DFT results

ordered Sc₀.₆In₀.₄N (space group R-3m, no. 166) by SevenNet-0 (machine-learned potential) -> stiffness matrix element C44 70.95 GPa
Ni₅Pt₃Si₄ (space group P3m1, no. 156) by SevenNet-0 (machine-learned potential) -> stiffness matrix element C44 34.18 GPa, Poisson's ratio (Voigt–Reuss–Hill average) 0.432
GaInO₃ (space group R32, no. 155) by MACE-MPA-0 (machine-learned potential) -> stiffness matrix element C44 66.25 GPa, Poisson's ratio (Voigt–Reuss–Hill average) 0.318, speed of sound (longitudinal, polycrystalline) 6.346 km s⁻¹, isotropic aggregate VS 3.280 km s⁻¹, Debye temperature (elastic) 483.6 K
MgCd4Se5 (space group R3m) by PET-OMat-S (machine-learned potential) -> stiffness matrix element C44 13.50 GPa, Poisson's ratio (Voigt–Reuss–Hill average) 0.345, speed of sound (longitudinal, polycrystalline) 3.641 km s⁻¹, isotropic aggregate VS 1.770 km s⁻¹, Debye temperature (elastic) 192.1 K